Calculated properties

## AlB2-type VB₂
r2SCAN meta-GGA results
a: 2.9854 Å
unit-cell parameter c: 3.0125 Å
expt.: a = 3.01, c = 3.07 Å (C32)

## cation-deficient wurtzite AlN with 2.08% of cation sites vacant to compensate O on 6.25% of anion sites, (0001) film at -3% biaxial strain, Al47N45O3 cell
r2SCAN+rVV10 results
remark: this method missed its lab check
thickness coupling coefficient kt²: 2.8 %

## bare rutile SnO2(110), Hf atom (in Cl3Hf; bonded to 3 Cl, and to 3 O of the surface) of the adsorbed product of the step HfCl4 → HfCl3* + Cl*, coverage 0.78 per nm²
r2SCAN+rVV10 results
remark: the product may have lower forms
minimum Hf–Cl bond length: 2.30 Å
longest Hf-Cl bond distance: 2.54 Å
length of the shortest bond from hafnium to surface oxygen: 2.03 Å
longest adsorbate–surface Hf–O bond: 2.41 Å
height above the topmost non-hydrogen atom of the adsorbate-free surface: 1.0 Å

## lanthanum-doped wurtzite Al₀.₇₅Sc₀.₂₅N (8.33% of cation sites), (0001) film at -3% biaxial strain, one quasi-random Al32Sc12La4N48 cell, lowest unconstrained path found for polarization reversal in 48 formula units
DFT (PBEsol) results
remark: not checked against measurements
barrier height for polarization switching: 57.2 meV per formula unit

## parallel bilayer of HfSe2 on ZrSe2 in AbC CaB stacking, sites lettered from the bottom, anions in capitals, strained to a common lattice
rev-vdW-DF2 results
remark: not checked against measurements; sensitive to the choice of valence shells
relative stacking energy (AbC AbC taken as zero): 89.80 meV per unit cell
vertical distance between the nearest atomic planes of adjacent layers: 3.598 Å

## a Ge dangling bond (backed by three Ge) with added H near the interface of nitrided GeO2 on Ge(001), 0.9 Å into the Ge from interface 1
r2SCAN meta-GGA results
remark: one site in one model; a lower structure may be missing; not checked against measurements
passivation energy E_pass vs. molecular H₂ (EF = Ev + Eg/2 of Ge, exothermic if negative): -0.40 eV

## trimethyl(pyrrolidino)silane adsorbed on bare Cu2O(111), coverage 0.81 per nm², intact
r2SCAN+rVV10 results
shortest adsorbate–surface N–Cu distance: 1.99 Å
largest Si-N bond length change upon adsorption: 0.102 Å
largest C-N bond length change upon adsorption: 0.058 Å

## PbCdNa₂ in F4̄3m, #216, r2SCAN structure
r2SCAN + SOC + Boltzmann transport with a constant mean free path results
remark: not checked against measurements
relative resistivity change in a transverse magnetic field (orbital effect, averaged over three axes, B times mean free path of 100 T nm): 2.7 %
relative resistivity change in a transverse magnetic field (orbital effect, averaged over three axes, B times mean free path of 1000 T nm): 110 %
longitudinal orbital MR ratio [ρ(B) − ρ(0)]/ρ(0) at Bℓ = 100 T nm, three-axis mean: 1.8 %
longitudinal orbital MR ratio [ρ(B) − ρ(0)]/ρ(0) at Bℓ = 1000 T nm, three-axis mean: 46 %

## hydrogen-terminated (100) surface of Si₀.₅Ge₀.₅ (2×1 reconstruction, one H per dimer atom), reaction Si-H* + Hf(NEtMe)4 → Si-Hf(NEtMe)3* + HNEtMe (ligand exchange on a hydrogen-ended surface), 1.22 nm² cell
HSE06-D3(BJ)//r2SCAN+rVV10 results
remark: not checked against measurements; a lower path may exist; one random arrangement of the alloy
Ea (relative to the adsorbed state): 0.60 eV
apparent barrier referenced to separated reactants: -0.44 eV
reverse barrier from the adsorbed products: 0.42 eV
overall kinetic barrier for reaction and desorption (largest cumulative climb between any state and a later one): 0.60 eV

## amorphous Al₂O₃ with 7.2 OH per 100 Å² of surface, reaction SiMe3Cl → SiMe3* + Cl* (SiMe3Cl = chlorotrimethylsilane), 1.11 nm² cell, gas at 10 Pa
transition-state theory on r2SCAN+rVV10 results
remark: this method missed its lab check on sticking probabilities; one patch of a glass that a learned potential made; the product can fall back, so it assumes a further step that takes 1 s; the slab has a lower form; with estimated vibrations
log₁₀ of the net reaction rate per surface site (s⁻¹) at 150 °C, side reactions ignored: -9.5
log₁₀ of the net reaction rate per surface site (s⁻¹) at 250 °C, side reactions ignored: -10.4
log₁₀ of the net reaction rate per surface site (s⁻¹) at 350 °C, side reactions ignored: -11.1
log₁₀ of the net reaction rate per surface site (s⁻¹) at 450 °C, side reactions ignored: -11.5

## Cu(111) surface reaction between an adsorbed hfac ligand and H₂O* that produces H(hfac)* and OH*, Hhfac: hexafluoroacetylacetone (enol), hfac: hexafluoroacetylacetonate
RPBE//rev-vdW-DF2 results
remark: not checked against measurements
reaction energy at infinite separation of the adsorbed species: -0.07 eV

## an isolated pair of neutral Al and La atoms, lowest electronic state found, spin-unrestricted
scalar-relativistic CCSD(T) results
remark: unlike r2SCAN's
difference between the numbers of majority- and minority-spin electrons at 0.25 Å: 4
difference between the numbers of majority- and minority-spin electrons at 1.2 Å: 0.00
difference between the numbers of majority- and minority-spin electrons at 2.4 Å: 0.00